First-principles data

Q: What does r2SCAN give for Si(111) covered by WN?
A: The energy per unit interface area is -1.60 J m⁻².

Task: estimate the HSE06+SOC result for the MgS0.8125Te0.1875/Cd0.25Mg0.75S interface, pseudomorphic on Hg0.1875Zn0.8125Se(001).
Answer: ΔEc (Cd0.25Mg0.75S relative to MgS0.8125Te0.1875) -0.480 eV, ΔEv (MgS0.8125Te0.1875 relative to Cd0.25Mg0.75S) 0.963 eV, computed band gap of MgS0.8125Te0.1875 3.195 eV and computed band gap of Cd0.25Mg0.75S 3.678 eV